First-principles data

r2SCAN meta-GGA gives YScPd4Al2 (#187) a states at the Fermi level per eV per atom of its element (Y 4d) of 0.76, a states at the Fermi level per eV per atom of its element (Sc 3d) of 0.80, a states at the Fermi level per eV per atom of its element (Pd 4d) of 0.15 and a states at the Fermi level per eV per atom of its element (Al 3p) of 0.75.